| compound | symmetry | system | functional | result |
|---|---|---|---|---|
| MgSiO₃ (magnesium metasilicate) | No. 155 | - | WC | conduction-band effective mass 0.37 m_e |
| Al1 Ga2 N4 Sc1 | No. 111 | +1% (001) biaxial strain, out-of-plane dimension fixed | DFT-PBEsol | harmonic mean of the directional hole effective masses 1.681 m_e; strain energy per atom 2.652 meV per atom; avg. in-plane stress (+ = tension) 3.719 GPa |